Computed values

[r²SCAN] amorphous InGaZnO4 (cooled at 3 K/ps), O atom (bonded to 1 In, 2 Ga and 1 Zn; to 1 In, 1 Ga and 1 Zn without the defect; 3.55 Å from the defect) at an O vacancy (charge 0; the missing O was bonded to 1 In, 1 Ga and 2 Zn; nearest metals Zn at 1.4 Å, Zn at 1.7 Å, In at 2.3 Å, Ga at 2.7 Å and Ga at 3.1 Å) (remark: not checked against measurements; a learned potential made the glass; includes a lasting rearrangement of the glass; with the core hole its sign may differ): initial-state contribution to the O 1s binding energy shift from the average over O atoms in the defect-free film = 0.45 eV, initial-state ΔBE(O 1s) vs. the same atom without the defect = 0.18 eV